First-principles data

We ran r2SCAN+rVV10 on the reaction O-H* + BH3 → O-BH2* + H2 (first ligand exchange) on SiO$_2$(101) (α-cristobalite, 4.9 single silanols/nm²) (cell area 1.63 nm²) and found that its zero-point vibrational energy (ZPVE) correction to the barrier from the adsorbed state is -0.07 eV, its zero-point vibrational energy (ZPVE) correction to the transition state energy with respect to the isolated reactants is 0.09 eV, its ΔZPE_ads (pre-reaction state) is 0.16 eV and its ΔZPVE from isolated reactants to isolated products is -0.12 eV.
When a defect pair of Ti replacing In and N replacing O in bixbyite In$_2$O$_3$ (charge +3, spin 1/2, on the In site with 6 O at a mean 2.19 Å, about C1 symmetry, nucleus: In with 5 O at 2.12 to 2.17 Å and 1 N at 2.52 Å, 2.52 Å from the atom with the most spin) is calculated with HSE06, the ¹¹⁵In nuclear quadrupole coupling constant is 190 MHz, the asymmetry parameter of the electric-field-gradient (EFG) tensor is 0.38, the ∫(ρ↑ − ρ↓) dV over the atom's Voronoi cell is 0.011 electrons, the spin-up minus spin-down s occupation in the atom's PAW sphere is -0.001 electrons, the spin-up minus spin-down p occupation in the atom's PAW sphere is 0.003 electrons and the d contribution to the site's PAW-sphere spin magnetisation is 0.005 electrons.
We ran r²SCAN on a Zn atom (bonded to 4 O; 2.99 Å from the defect) at interstitial H (charge -1; as H on metal; nearest metals Zn at 1.6 Å, Zn at 1.7 Å, Zn at 2.4 Å, Zn at 2.4 Å and Zn at 3.0 Å) in amorphous Ga-Zn oxide (Ga:Zn = 1:5) (remark: not checked against measurements; a learned potential made the glass; usually not the lowest form at this charge; without the cell's charged background, about 0.2 eV higher per unit of positive charge; with the core hole its sign may differ) and found that its Zn 1s BE shift (initial state only) vs. mean Zn BE of the defect-free film is -0.33 eV and its Zn 1s binding energy shift without final-state effects, relative to the same atom in the absence of the defect is -0.39 eV.
We ran RPBE//rev-vdW-DF2 on the reaction Mo(PF3)5* → Mo(PF3)4* + PF3* on Si-terminated Mo5Si3(110) and found that its forward barrier E$_a$,fwd, referenced to the adsorbed reactant is 0.63 eV.
We ran r²SCAN on an O atom (bonded to 2 In and 1 Ga; 2.62 Å from the defect) at interstitial H (charge -1; as a hydroxyl; nearest metals In at 2.6 Å, In at 2.6 Å, Ga at 2.7 Å, In at 2.7 Å and Ga at 3.0 Å) in amorphous In-Ga-Zn-O (In:Ga:Zn = 3:2:1) (remark: not checked against measurements; a learned potential made the glass; it may ionize in a larger cell; metals trap two of the electrons, and in HSE06 such forms are almost never as stable as charge +1; without the cell's charged background, about 0.2 eV higher per unit of positive charge; with the core hole its sign may differ) and found that its O 1s BE shift (initial state only) vs. mean O BE of the defect-free film is -0.38 eV and its O 1s binding energy shift without final-state effects, relative to the same atom in the absence of the defect is -0.12 eV.
We ran LAK on r2SCAN geometries on an In atom (bonded to 6 O; 3.49 Å from the defect) at interstitial H (charge -1; as a hydroxyl; nearest metals In at 2.6 Å, In at 2.6 Å, In at 2.9 Å, In at 3.2 Å and In at 3.5 Å) in amorphous In-Ga oxide (In:Ga = 3:1) (remark: such values missed their lab check, which had only other elements; a learned potential made the glass; metals trap two of the electrons, and in HSE06 such forms are almost never as stable as charge +1) and found that its ¹¹⁵In C_Q is 266 MHz.
When F on O's site in HfSiO4 (space group I41/amd) (net spin 1 μB at charge 0 and 0 μB at charge -1) is calculated with HISS (remark: one charge is never the lowest (negative U); such values missed their lab check), the E$_{rel}$ (q = 0, from the q = -1 geometry) is 2.03 eV, the Huang–Rhys factor in charge state 0, starting from the geometry of charge state -1 is 42, the effective phonon energy ħΩ in charge state 0, along the 0/-1 configuration coordinate is 44 meV, the E$_{rel}$ (q = -1, from the q = 0 geometry) is 2.12 eV, the Huang–Rhys factor in charge state -1, starting from the geometry of charge state 0 is 35 and the effective phonon energy ħΩ in charge state -1, along the 0/-1 configuration coordinate is 57 meV.
When the band of the bend of OH bonded to two Al (the highest in wavenumber of 4 such; 4 modes per cell) at the reacting site after the step O-H* + MoF6 → O-MoF5* + HF on hydroxylated α-Al$_2$O$_3$(0001) surface with 15.3 bridging OH groups per nm² (1.4 nm² surface cell) is calculated with r2SCAN+rVV10 (remark: such values missed their lab check in r2SCAN+rVV10; the product may have lower forms), the lowest harmonic normal-mode frequency within the band is 932 cm^-1, the highest harmonic normal-mode frequency within the band is 992 cm^-1, the harmonic infrared absorption frequency for surface-normal polarisation is 979 cm^-1 and the ν̃_harm for in-plane polarised light is 962 cm^-1.
When a defect pair of a N-site vacancy and C replacing N in β-Si$_3$N$_4$ (first N site 3-coordinate by Si, mean 1.73 Å, second N site 3-coordinate by Si, mean 1.74 Å, spin-only moments 0 μB (charge +2) and 1 μB (charge +1), charge +1 in a higher-lying local minimum) is calculated with DD-r2SCAN (remark: one charge is never the lowest (negative U); such values missed their lab check), the E$_{rel}$ (q = +2, from the q = +1 geometry) is 1.74 eV, the Huang–Rhys factor in charge state +2, starting from the geometry of charge state +1 is 53, the effective phonon energy ħΩ in charge state +2, along the +2/+1 configuration coordinate is 30 meV, the E$_{rel}$ (q = +1, from the q = +2 geometry) is 2.08 eV, the Huang–Rhys factor in charge state +1, starting from the geometry of charge state +2 is 53 and the effective phonon energy ħΩ in charge state +1, along the +2/+1 configuration coordinate is 36 meV.
We ran ωB97M-V/C-PCM//B3LYP-D4 on the transformation of HF plus Si(OH)$_3$(OGeF$_3$) into Si(OH)$_4$ plus GeF$_4$ under aqueous conditions (non-ionized species at 1 mol·L⁻¹ in pure water, solvent not modeled explicitly) (remark: checked against only a few measurements) and found that its reaction Gibbs energy Δ$_r$G at 25 °C is 2.8 kJ mol⁻¹.
We ran PBEsol ΔSCF on r2SCAN+rVV10 geometries on a C atom (in C4H10Al; bonded to 2 H, C and Al) of reacted AlEt3 (split into C4H10Al (on Hf and O) and C2H5 (on Hf)) on clean monoclinic HfO$_2$(001) surface (coverage 0.95 × 10¹⁴ cm⁻²) (remark: not checked against measurements; the surface is metastable, as it has a lower form; other products may be lower) and found that its XPS chemical shift of C 1s with respect to C bound to 2 H, C and Al in gaseous triethylaluminium is -0.51 eV.
We ran HSE06 on r2SCAN+rVV10 geometries on tetragonal (P42/nmc) ZrO2 with Eu on 6.25% of the cation sites and compensating vacancies on 1.56% of the O sites (stress-free, one quasi-random Zr30Eu2O63 cell) (remark: not checked against measurements; 4f levels left out) and found that its energy of the highest filled state with respect to the polar Pca2_1 phase's, with the anions as the alignment reference is -0.14 eV and its CBM relative to the polar Pca21 phase's CBM, anion-aligned is 0.43 eV.
When CH$_4$ on the hydroxylated (001) facet of monoclinic-phase ZrO$_2$ bearing 7.5 bridging OH nm⁻² (not dissociated, surface concentration 0.93E14 cm-2) is calculated with r2SCAN+rVV10, the shortest nonbonded H···Zr distance between adsorbate H and surface Zr is 3.11 Å and the largest change in C–H bond distance upon adsorption is 0.005 Å.
When RhSi (space group P213) (B20 structure, in tension along [100], other stresses relaxed) is calculated with r²SCAN, the true stress σ at a tensile strain of 1% is 2.16 GPa, the true stress σ at a tensile strain of 2.5% is 4.93 GPa, the true stress σ at a tensile strain of 3.8% is 6.68 GPa, the true stress σ at a tensile strain of 4.4% is 7.23 GPa, the true stress σ at a tensile strain of 5% is 7.65 GPa and the true stress σ at a tensile strain of 5.4% is 7.69 GPa.
We ran transition-state theory with Eckart tunneling on PBE0-D3(BJ)//ωB97X-D3(BJ) on the gas-phase protolysis RuClF4 + HCl → RuCl2F3 + HF (remark: the same calculation in ωB97M-V missed its lab check on rates; overstated, as the saddle lies below the reactants) and found that its log10 k at 100 °C (high-pressure limit, k in cm³ molecule⁻¹ s⁻¹) is -9.5, its log10 k at 200 °C (high-pressure limit, k in cm³ molecule⁻¹ s⁻¹) is -9.8, its log10 k at 300 °C (high-pressure limit, k in cm³ molecule⁻¹ s⁻¹) is -10.2 and its log10 k at 400 °C (high-pressure limit, k in cm³ molecule⁻¹ s⁻¹) is -10.6.
When the gas-phase addition reaction Ir[MeC(NMe)2](CO)$_2$ + CH$_3$OH → IrH[MeC(NMe)2](CH$_3$O)(CO)$_2$ (Me-amd: N,N'-dimethylacetamidinate) is calculated with PBE0-D3(BJ)//ωB97X-D3(BJ) (remark: the same calculation in ωB97M-V missed its lab check on transition metals' reaction enthalpies; a species has a lower, rearranged form), the Δ$_r$H(298 K) is 19.8 kJ mol⁻¹.